Crystal & Symmetry & Theory & Mean distance d_avg of the 3 nearest atoms from the Zn site [Å] \\
\hline
Mn2Zn2S3Te & Pm & r2SCAN meta-GGA & 2.363 \\
Zn2BN2Cl & C2/c & r2SCAN meta-GGA & 2.026 \\